Computed values

Q: What does HSE06 hybrid DFT give for Mg3MnScN4 [P2/c]?
A: The computed Eg is 1.20 eV.

Q: What does HSEsol give for CsCu₃TiSe₄ [P2₁/m]?
A: The computed Eg is 2.26 eV.

Task: estimate the HSE06 with spin-orbit coupling result for LiInS₂ [Pnnm].
Answer: computed Eg 2.02 eV
In experiments on LiInS2 (Pna21), the band gap is 3.56 eV (298 K).

Q: What does HSE06 hybrid DFT give for Sc₃RhO₆ [R3̄]?
A: The computed Eg is 3.86 eV.

Q: What does r2SCAN meta-GGA give for YMo5 [P21/m]?
A: The computed Eg is 0.00 eV.

Q: What does HSE06 hybrid DFT give for RbBaNbO₄ [P2₁/c]?
A: The computed Eg is 5.93 eV.

Task: estimate the HSE06 hybrid DFT result for VPS3 [Pnnm].
Answer: computed Eg 2.41 eV

Task: estimate the r2SCAN meta-GGA result for FeCoAg₂ [I4/mmm].
Answer: computed Eg 0.00 eV

Q: What does HSEsol give for Cs₂KNbSe₄ [P2₁2₁2₁]?
A: The computed Eg is 2.87 eV.

Task: estimate the r2SCAN meta-GGA result for TcOs₂Sb₆ [Pnnm].
Answer: computed Eg 0.00 eV

Task: estimate the HSE06 hybrid DFT result for Cd₃Fe₅Ga₄S₁₆ [P1].
Answer: computed Eg 2.15 eV

Task: estimate the r2SCAN meta-GGA result for W₂Fe₈Si₅ [P4₂/mnm].
Answer: computed Eg 0.00 eV

Q: What does r2SCAN meta-GGA give for Y3O4 [C2/c]?
A: The computed Eg is 1.35 eV.

Q: What does DD-RSH-CAM with spin-orbit coupling give for Mg₃MoN₄ [P2/c]?
A: The computed Eg is 2.04 eV.

Q: What does r2SCAN meta-GGA give for CoNiSi₄ [R3̄m]?
A: The computed Eg is 0.00 eV.

Task: estimate the GW (G0W0@r2SCAN) result for RbNa(NO3)2 [I-42d].
Answer: computed Eg 8.32 eV

Q: What does r2SCAN+U give for CaLa₃Mn₂TiNbO₁₂ [P1]?
A: The computed Eg is 2.25 eV.

Q: What does HSE06 hybrid DFT give for LaSbO₃ [Pnma]?
A: The computed Eg is 1.94 eV.

Task: estimate the r2SCAN meta-GGA result for Mg₃Ga₂O₄ [R3̄m] (treated as non-magnetic).
Answer: computed Eg 0.00 eV

Task: estimate the HSE06 hybrid DFT result for Al₂CO [Pna2₁].
Answer: computed Eg 3.93 eV

Task: estimate the r2SCAN+U result for Mg₃Ti₃O₈ [C2/m].
Answer: computed Eg 1.14 eV

Task: estimate the r2SCAN meta-GGA result for Al₂S₃ [Cc].
Answer: computed Eg 3.43 eV
Experimentally, Al2S3 (wurtzite) has a band gap of 4.1 eV (298 K).

Task: estimate the HSE06 with spin-orbit coupling result for TlAcTe2 [Fm-3m].
Answer: computed Eg 0.97 eV

Task: estimate the HSE06 hybrid DFT result for LiBeP [P4/nmm].
Answer: computed Eg 1.76 eV